Formula  System  Theory  Remark  Activation barrier (from the adsorbed state) [eV]  Transition-state energy (relative to the separated reactants) [eV]  Reverse barrier (from the adsorbed products) [eV]  Overall barrier (largest rise from any state to a later one, desorption included) [eV]
hydroxylated α-cristobalite SiO2(101) with 4.9 single silanols per nm²  reaction O-Sb(OEt)2* + H → O-Sb(OEt)* + EtOH (ligand's removal by a hydrogen atom; following O-H* + Sb(OEt)3 → O-Sb(OEt)2* + EtOH; the grafted Sb is bonded to one O of the surface), 1.63 nm² cell  r2SCAN+rVV10  not checked against measurements; a lower path may exist  0.44  0.37  1.95  0.86